Task: estimate the r2SCAN+rVV10 result for CrPTeS3 (C2/m).
Answer: electron effective mass 0.72 m₀

Task: estimate the DFT (r2SCAN) result for La3Ni7Au2 (R-3m).
Answer: energy width ΔE of the hyperbolic window 0.00 eV and mean imaginary part of the interband dielectric function from 800 to 2500 nm 46

Task: estimate the r2SCAN+rVV10 result for Sn2SbSe4 (Fdd2).
Answer: Sb–Se nearest-neighbor distance 2.72 Å and Sn–Se nearest-neighbor distance 2.78 Å

Task: estimate the DFT (r2SCAN) result for BaPt3GeP (Cmcm).
Answer: ε_2^inter(3 eV) 13 and ε_2^inter(5 eV) 6.6

Task: estimate the r2SCAN+rVV10 result for C6H16N6O6 (P2_1/c).
Answer: electron effective mass m_e* along the a direction 2.2 m₀

Task: estimate the r2SCAN with spin–orbit coupling result for Ag3IrF6 (P2_1/c).
Answer: magnitude of the valence-band spin splitting 0.00 meV, valence-band spin-splitting coefficient α 0.00 eV Å, spin splitting Δ_CB 0.00 meV and CB spin-splitting coefficient α 0.00 eV Å

Q: What does DFT (r2SCAN) give for Ti2RhPd (P4/mmm)?
A: The average Bader volume of Ti is 10.2 Å^3, the average Bader volume of Rh is 20.2 Å^3 and the average Bader volume of Pd is 19.7 Å^3.

Task: estimate the DFT (r2SCAN) result for NaNi2S3 (P-3m1).
Answer: formation energy -0.7 eV atom⁻¹

Task: estimate the DFT (r2SCAN) result for MgCuGa2 (R3m).
Answer: dip position in the reflection spectrum 420 nm and dip reflectance 59 %

Q: What does DFT (r2SCAN) give for Ho2NiGe6 (Amm2)?
A: The holmium 5d density of states at the Fermi energy per eV per holmium atom is 0.28, the nickel 3d density of states at the Fermi energy per eV per nickel atom is 0.22, the germanium 4s density of states at the Fermi energy per eV per germanium atom is 0.024 and the germanium 4p density of states at the Fermi energy per eV per germanium atom is 0.15.

Q: What does DFT (r2SCAN) give for TaNbNiP (P2_1/m)?
A: The magnitude of the Nb quadrupole coupling constant is 11.8 MHz, the highest pure quadrupole resonance frequency of niobium is 1.86 MHz, the zz component of the Ni electric-field-gradient tensor in its principal axis system is -1.74 ×10²¹ V/m², the EFG asymmetry (Ni) is 0.70, the magnitude of the Ni quadrupole coupling constant is 6.81 MHz and the highest pure quadrupole resonance frequency of nickel is 3.67 MHz.

Task: estimate the r2SCAN with spin–orbit coupling result for RbK2P (Fm-3m).
Answer: magnitude of the valence-band spin splitting 0.00 meV, valence-band spin-splitting coefficient α 0.00 eV Å, spin splitting Δ_CB 0.00 meV and CB spin-splitting coefficient α 0.00 eV Å

Task: estimate the DFT (r2SCAN) result for TlGdW2O8 (C2/c).
Answer: zz component of the Tl electric-field-gradient tensor in its principal axis system -2.17 ×10²¹ V/m², EFG asymmetry (Tl) 0.53, zz component of the Gd electric-field-gradient tensor in its principal axis system 11.8 ×10²¹ V/m², EFG asymmetry (Gd) 0.40, magnitude of the Gd quadrupole coupling constant 362 MHz and highest pure quadrupole resonance frequency of gadolinium 186 MHz

Task: estimate the r2SCAN shifted to the HSE06 gap result for La2NpN4 (Pbam).
Answer: refractive index n (λ → ∞) 2.80, optical dielectric constant 7.82, n(589 nm) 3.03, long-wavelength Δn 0.060, 589 nm birefringence 0.106 and photon energy at which the direct absorption coefficient reaches 1 μm⁻¹ 2.73 eV

Q: What does DFT (r2SCAN) give for Ru2HfGa (P4/mmm)?
A: The 400–700 nm absorption cross section per volume of a sphere in water in the small-particle limit is 9.0 μm²/μm³ and the 700–1350 nm absorption cross section per volume of a sphere in water in the small-particle limit is 8.8 μm²/μm³.

Q: What does hybrid DFT (HSE06) give for C11H10O2 (P2_1)?
A: The calculated E_gap is 3.3 eV.

Task: estimate the r2SCAN shifted to the HSE06 gap result for CsRuP2O7 (C2).
Answer: index of refraction for c-polarized light (589 nm) 1.58, n_b(589 nm) 1.73 and n_a(589 nm) 1.75

Task: estimate the DFT (r2SCAN) result for Ce2GdRu2 (C2/c).
Answer: calculated E_gap 0.0 eV

Task: estimate the r2SCAN+rVV10 result for C11H4O3S2 (P2_1).
Answer: Pugh's ductility index (B/G) 1.78, speed of sound (longitudinal) 3.80 km/s, v_t 2.15 km/s, v_m 2.39 km/s, Debye temperature (Θ_D) 314 K and κ_ph,min 0.88 W/m·K

Q: What does r2SCAN+U give for KSrMnO4 (P212121)?
A: The saturation magnetization is 0.22 T.

Task: estimate the DFT (r2SCAN) result for Hf2IrPt5 (Pbam).
Answer: 400–700 nm absorption cross section per volume of a sphere in water in the small-particle limit 7.3 μm²/μm³ and 700–1350 nm absorption cross section per volume of a sphere in water in the small-particle limit 2.9 μm²/μm³

Q: What does r2SCAN+rVV10 give for C3H3NOS2 (P2_1/c)?
A: The m_h* (19° from a*) is 3.5 m₀, the hole effective mass along b is 6.3 m₀ and the effective hole mass along a direction tilted 19° from the c axis is 9.6 m₀.

Task: estimate the DFT (r2SCAN) result for hP12-WB2.
Answer: density of states at the Fermi level 0.25 per eV per atom

Task: estimate the DFT (r2SCAN) result for KNa4CuO2Te (P4/mmm).
Answer: electron effective mass 0.87 m₀

Q: What does DFT (r2SCAN) give for AmGe(PO4)2 (C2/m)?
A: The VB effective density of states at room temperature is 2.7e+21 cm^-3 and the ΔE to next VB (same spin) is 0.00 eV.

Task: estimate the DFT (r2SCAN) result for Nb3Mo3SnSi (R3).
Answer: magnitude of the Mo quadrupole coupling constant 3.90 MHz, highest pure quadrupole resonance frequency of molybdenum 1.17 MHz, zz component of the Sn electric-field-gradient tensor in its principal axis system 0.14 ×10²¹ V/m², EFG asymmetry (Sn) 0.00, zz component of the Si electric-field-gradient tensor in its principal axis system 0.04 ×10²¹ V/m² and EFG asymmetry (Si) 0.00

Q: What does DFT (r2SCAN) give for LaP7 (P21/c)?
A: The zz component of the La electric-field-gradient tensor in its principal axis system is 5.48 ×10²¹ V/m², the EFG asymmetry (La) is 0.74, the magnitude of the La quadrupole coupling constant is 27.3 MHz and the highest pure quadrupole resonance frequency of lanthanum is 5.51 MHz.

Task: estimate the DFT (r2SCAN) result for Y4MgAgZn2 (R-3m).
Answer: ε_2^inter(0.5 eV) 61, ε_2^inter(0.75 eV) 28, ε_2^inter(1 eV) 19, ε_2^inter(1.25 eV) 16, ε_2^inter(1.5 eV) 17 and ε_2^inter(2 eV) 16

Task: estimate the hybrid DFT (HSE06) result for Na3ErSb2Te6 (C2/m) (remark: 4f levels left out).
Answer: calculated minimum direct band gap 2.05 eV, calculated E_gap with SO coupling 1.62 eV and calculated direct band gap with SOC 1.91 eV

Q: What does r2SCAN+rVV10 give for C6H8BrN (Pnma)?
A: The magnitude of the Br quadrupole coupling constant is 48.1 MHz and the highest pure quadrupole resonance frequency of bromine is 24.4 MHz.

Q: What does r2SCAN+U+rVV10 give for TlBa2MnCl8 (P-1)?
A: The zz component of the Tl electric-field-gradient tensor in its principal axis system is -19.7 ×10²¹ V/m², the EFG asymmetry (Tl) is 0.52, the zz component of the Ba electric-field-gradient tensor in its principal axis system is -6.61 ×10²¹ V/m², the EFG asymmetry (Ba) is 0.84, the magnitude of the Ba quadrupole coupling constant is 37.7 MHz and the highest pure quadrupole resonance frequency of barium is 20.9 MHz.

Q: What does r2SCAN+rVV10 give for C6H4ClIO2S (P2_1/c)?
A: The zz component of the S electric-field-gradient tensor in its principal axis system is 7.03 ×10²¹ V/m², the EFG asymmetry (S) is 0.05, the magnitude of the S quadrupole coupling constant is 11.8 MHz, the highest pure quadrupole resonance frequency of sulfur is 5.90 MHz, the zz component of the I electric-field-gradient tensor in its principal axis system is 119 ×10²¹ V/m² and the EFG asymmetry (I) is 0.16.